Task: estimate the PBE result for a NiPdRuSi6(100) slab (I4mm) (5.9-Å-thick slab).
Answer: calculated band gap 0.00 eV

Task: estimate the HSE06@PBE result for HgPdCs2ICl5 (I4mm).
Answer: calculated band gap 2.26 eV